{"compound": "La2Pt3MnSi4", "space_group": "P-4m2", "method": "r2SCAN", "lattice constant a [Å]": 4.256, "lattice constant c [Å]": 10.14, "density [g/cm³]": 9.314, "mean distance to the nearest neighbour [Å]": 2.633, "mean distance from Pt to its 4 nearest neighbours [Å]": 2.471}
{"compound": "In4GaAlSb6 (indium gallium aluminum antimonide)", "space_group": "C2, #5", "system": "Cd-for-In substitution (site 2 of 4), site fraction 1/12", "method": "r2SCAN", "lattice constant a [Å]": 8.102, "lattice constant b [Å]": 24.30, "lattice constant c [Å]": 3.194, "mean distance from the doped site to its 6 nearest neighbours [Å]": 3.037, "change in volume per atom [%]": -0.416}
{"compound": "Ca2Ni3GaSi4 (calcium nickel gallium silicide)", "space_group": "P-4m2, #115", "method": "r2SCAN", "lattice constant a [Å]": 3.959, "lattice constant c [Å]": 9.896}
{"compound": "intermetallic MnFe9Co2", "space_group": "P4/mmm, #123", "system": "Cu-for-Fe substitution (site 4 of 4), site fraction 1/18", "method": "PBEsol", "lattice constant a [Å]": 3.953, "lattice constant c [Å]": 8.391, "mean distance from the doped site to its 8 nearest neighbours [Å]": 2.439, "change in volume per atom [%]": 0.596}